Computed values

Within MACE-MPA-0 (machine-learned potential), trigonal Hf1 Rh2 Sc2 (P-3m1, #164) is found to have a bulk modulus of 114 GPa.
monoclinic Ba5 S3 Se1 Te1 (Cm, #8) was studied in PET-MAD-S 1.6 (machine-learned potential), where its bulk modulus equals 40 GPa.
Within PBEsol, rhombohedral Ga1 La2 Te1 (R-3m, #166) is found to have a bulk modulus of 55 GPa.
orthorhombic Pt1 Se4 Sn1 (Imma, #74) was studied in PBEsol, where its bulk modulus equals 36 GPa.